DFT results

Within PBE0-D3(BJ), gaseous CoO is found to have an energy of the broken-symmetry doublet relative to the quartet of 66.3 kJ/mol.

Within ωB97M(2)//PBE0-D3(BJ), gaseous NbF2 is found to have an EBS(MS = 1/2) − E(S = 3/2) of 64.6 kJ/mol.

gaseous ZrCl was studied in r2SCAN-D4//PBE0-D3(BJ) (remark: spin-orbit coupling is treated only roughly; a ground state's spin is unsure), where its EBS(MS = 1/2) − E(S = 3/2) equals 21.0 kJ/mol.

gaseous IrCl2 was studied in ωB97M(2)//PBE0-D3(BJ) (remark: spin-orbit coupling is treated only roughly), where its EBS(MS = 1/2) − E(S = 3/2) equals 48.5 kJ/mol.

Within r2SCAN-D4//PBE0-D3(BJ), gaseous RuBr (remark: spin-orbit coupling is treated only roughly) is found to have an EBS(MS = 1/2) − E(S = 3/2) of 60.4 kJ/mol.

Within ωB97M(2)//PBE0-D3(BJ), gaseous CoCl2(NH2Me) is found to have an EBS(MS = 1/2) − E(S = 3/2) of 51.2 kJ/mol.

Within PBE0-D3(BJ), gaseous WCl3 is found to have an EBS(MS = 1/2) − E(S = 3/2) of 56.1 kJ/mol.

Within ωB97M-V//PBE0-D3(BJ), gaseous RuI (remark: spin-orbit coupling is treated only roughly) is found to have an EBS(MS = 1/2) − E(S = 3/2) of 65.9 kJ/mol.